compound, symmetry, functional, mixing energy relative to Pb2SnSTe2 and Pb2SnSSe2 in the P3m1 structure [meV per atom]
Pb4Sn2S2Te3Se, Cm, SevenNet-l3i5 (machine-learned potential), 3.473